First-principles data

Q: What does PBEsol give for MoGeSi [#107] (remark: doubtful)?
A: The D(E) averaged from about 0.2 eV below to about 0.2 eV above EF is 0.124 states/eV per atom.

Task: estimate the LDA result for Hf₂Al₃ (100) [#43] (d_slab = 7.1 Å).
Answer: D(E) averaged from about 0.2 eV below to about 0.2 eV above EF 0.826 states/eV per atom

Task: estimate the PBEsol result for PtNiSi₂ (100) [#31] (d_slab = 5.2 Å).
Answer: D(E) averaged from about 0.2 eV below to about 0.2 eV above EF 0.436 states/eV per atom

Q: What does PBE give for Ta₃Ge₂Si₄ (001) [#5] (d_slab = 13.3 Å)?
A: The D(E) averaged from about 0.2 eV below to about 0.2 eV above EF is 0.648 states/eV per atom.

Q: What does PBEsol give for ThPd (001) [#62] (d_slab = 8.7 Å) (remark: doubtful)?
A: The D(E) averaged from about 0.2 eV below to about 0.2 eV above EF is 1.114 states/eV per atom.

Task: estimate the PBEsol result for the (110) surface of Pt2GeSi [P4mm] (7.3 Å film).
Answer: D(E) averaged from about 0.2 eV below to about 0.2 eV above EF 0.272 states/eV per atom

Q: What does PBE give for AlCu [#12]?
A: The D(E) averaged from about 0.2 eV below to about 0.2 eV above EF is 0.332 states/eV per atom.

Task: estimate the PBEsol result for PtPdSi2 [Pmn21].
Answer: D(E) averaged from about 0.2 eV below to about 0.2 eV above EF 0.228 states/eV per atom

Task: estimate the r2SCAN result for WC-type MoN (112̄0) (d_slab = 4.3 Å).
Answer: D(E) averaged from about 0.2 eV below to about 0.2 eV above EF 0.757 states/eV per atom

Task: estimate the LDA result for Al (001) (d_slab = 10.1 Å).
Answer: D(E) averaged from about 0.2 eV below to about 0.2 eV above EF 0.485 states/eV per atom

Task: estimate the PBE result for the (11-20) surface of RuIr [P-6m2] (5.4 Å film).
Answer: D(E) averaged from about 0.2 eV below to about 0.2 eV above EF 1.608 states/eV per atom

Q: What does PBE give for InAlNSb [#156]?
A: The D(E) averaged from about 0.2 eV below to about 0.2 eV above EF is 0.227 states/eV per atom.